First-principles data

| Crystal | Space group | measured | Theory | Result |
|---|---|---|---|---|
| NaYP2O7 | P21 | - | r2SCAN meta-GGA | RI for light linearly polarised in the direction θ = 28° (from z), φ = 0° (from x) 1.578; index of refraction for b-polarized light 1.581; RI for light linearly polarised in the direction θ = 62° (from z), φ = 180° (from x) 1.598 |
| Cu2GaBS4 | #82 | - | r2SCAN meta-GGA | refractive index for light polarized perpendicular to the c axis 2.744; n_c 2.734 |
| ScInTe3 | #36 | - | r2SCAN and r2SCAN+rVV10 | n_a 3.184; index of refraction for b-polarized light 2.746; n_c 3.364 |
| NbV3O10 | P-4m2 | - | r2SCAN and r2SCAN+rVV10 | refractive index for light polarized perpendicular to the c axis 2.489; n_c 1.858 |
| Cd3SeS2 | #43 | - | r2SCAN meta-GGA | n_a 2.415; index of refraction for b-polarized light 2.412; n_c 2.416 |
| BiB2O4F | P32 | - | r2SCAN meta-GGA | refractive index for light polarized perpendicular to the c axis 1.893; n_c 1.924 |
| InAlAs2 | #160 | - | r2SCAN meta-GGA | refractive index for light polarized perpendicular to the c axis 3.125; n_c 3.146 |
| Zn2TeS | #8 | - | r2SCAN meta-GGA | RI for light linearly polarised in the direction θ = 6° (from z), φ = 0° (from x) 2.590; index of refraction for b-polarized light 2.605; RI for light linearly polarised in the direction θ = 84° (from z), φ = 180° (from x) 2.609 |
| W2MoSe4S2 | #156 | - | r2SCAN and r2SCAN+rVV10 | refractive index for light polarized perpendicular to the c axis 3.767; n_c 2.316 |
| MgSnN2 | I-42d | - | r2SCAN meta-GGA | refractive index for light polarized perpendicular to the c axis 2.350; n_c 2.430 |
| BaCa(CO3)2 | #150 | refractive index = 1.672 (paralstonite, at 589 nm, in the basal plane), refractive index = 1.527 (paralstonite, at 589 nm, along c) | r2SCAN meta-GGA | refractive index for light polarized perpendicular to the c axis 1.689; n_c 1.542 |
| Li2SeO4·H2O | #4 | - | r2SCAN meta-GGA | RI for light linearly polarised in the direction θ = 57° (from z), φ = 0° (from x) 1.511; RI for light linearly polarised in the direction θ = 33° (from z), φ = 180° (from x) 1.529; index of refraction for b-polarized light 1.548 |
| CaP2N4 | #9 | - | r2SCAN meta-GGA | index of refraction for b-polarized light 2.022; RI for light linearly polarised in the direction θ = 42° (from z), φ = 180° (from x) 2.045; RI for light linearly polarised in the direction θ = 48° (from z), φ = 0° (from x) 2.057 |
| Rb2HgSnTe4 | #121 | - | r2SCAN meta-GGA | refractive index for light polarized perpendicular to the c axis 2.530; n_c 3.106 |
| CaSiAs2 | #122 | - | r2SCAN meta-GGA | refractive index for light polarized perpendicular to the c axis 3.118; n_c 2.987 |
| PNF2 | #36 | PNF2 (P21/c): refractive index = 1.428 (at 589 nm, middle principal value, 293 K), refractive index = 1.379 (at 589 nm, least principal value, 293 K) | r2SCAN meta-GGA | n_a 1.415; index of refraction for b-polarized light 1.477; n_c 1.640 |